Computed values

compound; case; functional; remark; shortest Si_ads–Ta_surf bond distance [Å]; shortest N_ads–Ta_surf bond distance [Å]; largest-magnitude change in Si-N bond length on adsorption (signed) [Å]; largest-magnitude change in C-N bond length on adsorption (signed) [Å]; largest-magnitude change in C-H bond length on adsorption (signed) [Å]
TDMAS adsorption on bare Ta(110); molecular adsorption, coverage 0.81 nm⁻²; r2SCAN+rVV10; "partly dissociated, with a bond stretched by over 18%; at best metastable, as a reacted form is lower in r2SCAN+rVV10"; 2.76; 2.17; 0.348; 0.021; 0.012